C₆H₁₈Cl₂N₆Pt (space group #14) | r²SCAN+rVV10 | H 1s PDOS per atom integrated over occupied states 0.6 | VBM-referenced center of mass of the occupied H 1s partial DOS -6.50 eV | Cl 3p PDOS per atom integrated over occupied states 5.5 | VBM-referenced center of mass of the occupied Cl 3p partial DOS -2.85 eV
Ni2 Pd1 Pt6 (space group #12) | DFT (r2SCAN) | Ni 3d PDOS per atom integrated over occupied states 8.6 | mean energy of the filled nickel 3d states measured from the Fermi level -2.65 eV | Pd 4d PDOS per atom integrated over occupied states 9.3 | mean energy of the filled palladium 4d states measured from the Fermi level -3.00 eV | Pt 5d PDOS per atom integrated over occupied states 9.0 | mean energy of the filled platinum 5d states measured from the Fermi level -3.51 eV
Li4RhIrO6 (space group C2) | DFT (r2SCAN) | Rh 4d PDOS per atom integrated over occupied states 7.2 | VBM-referenced center of mass of the occupied Rh 4d partial DOS -3.04 eV | Ir 5d PDOS per atom integrated over occupied states 6.5 | VBM-referenced center of mass of the occupied Ir 5d partial DOS -4.31 eV | O 2p PDOS per atom integrated over occupied states 5.0 | VBM-referenced center of mass of the occupied O 2p partial DOS -4.16 eV
Cs1 F8 H2 Ru1 (space group #12) | DFT (r2SCAN) | F 2p PDOS per atom integrated over occupied states 5.5 | VBM-referenced center of mass of the occupied F 2p partial DOS -2.95 eV
Gd1 Ir1 K2 O6 (space group #225) | DFT (r2SCAN) | K 3p PDOS per atom integrated over occupied states 6.0 | mean energy of the filled potassium 3p states measured from the Fermi level -12.19 eV | Gd 5d PDOS per atom integrated over occupied states 1.3 | mean energy of the filled gadolinium 5d states measured from the Fermi level -3.07 eV | Gd 4f PDOS per atom integrated over occupied states 7.1 | mean energy of the filled gadolinium 4f states measured from the Fermi level -2.77 eV
Hf1 Ni1 Pt1 Rh1 (space group #47) | DFT (r2SCAN) | Hf 5d PDOS per atom integrated over occupied states 3.0 | mean energy of the filled hafnium 5d states measured from the Fermi level -3.38 eV | Ni 3d PDOS per atom integrated over occupied states 8.8 | mean energy of the filled nickel 3d states measured from the Fermi level -1.81 eV | Rh 4d PDOS per atom integrated over occupied states 8.3 | mean energy of the filled rhodium 4d states measured from the Fermi level -2.74 eV
Ag1 Ca5 Pt4 (space group #123) | DFT (r2SCAN) | Pt 5d PDOS per atom integrated over occupied states 9.5 | mean energy of the filled platinum 5d states measured from the Fermi level -2.65 eV | Ag 4d PDOS per atom integrated over occupied states 9.9 | mean energy of the filled silver 4d states measured from the Fermi level -5.06 eV
Mg1 Sc2 Zr5 (space group #38) | DFT (r2SCAN) | Sc 3d PDOS per atom integrated over occupied states 1.8 | mean energy of the filled scandium 3d states measured from the Fermi level -1.06 eV | Zr 4d PDOS per atom integrated over occupied states 3.2 | mean energy of the filled zirconium 4d states measured from the Fermi level -1.16 eV